At the r2SCAN, of the electrons alone, at long wavelengths level, BaZnF4 [Cmc2_1, orthorhombic] shows a birefringence δ of 0.031 and a refractive index (RI) of 1.559. As measured, BaZnF4 (Cmc21) has a refractive index of 1.49 (at 1060 nm, least principal value).
At the HSE06 level, Zn4TeS3 [Pmn2_1, orthorhombic] shows a computed band gap Eg of 2.91 eV.
At the Boltzmann equation in r2SCAN, with Co's mass set to 192.2 level, Ba3Co(CN)3 [P6_3/m, hexagonal] (temperature: 300, mass of: Co, mass: 192.2) shows a κl,avg (300 K, BTE, r2SCAN, mass of one element modified) of 2.97 W/mK, a phonon thermal conductivity κph in the highest-κ direction at room temperature, from the Boltzmann equation with r2SCAN and a modified mass for one element of 4.08 W/mK, a smallest principal component of the lattice thermal conductivity tensor at room temperature from the Boltzmann transport equation with r²SCAN and a modified mass for one element of 2.42 W/mK, a ratio of maximum to minimum directional lattice thermal conductivity at room temperature from the Boltzmann transport equation with r2SCAN and an altered atomic mass for one element of 1.69, a κ_lat (avg., isotopically pure, 300 K, r2SCAN-BTE, mass of one element modified) of 2.98 W/mK and a mean fractional linewidth ⟨Γ/ω⟩ at room temperature from the phonon BTE (r2SCAN, one element assigned a different mass) of 3.17 %.
At the r2SCAN level, Th5SiS4 [Immm, orthorhombic] shows a mean atomic volume of 24.3 Å³ per atom.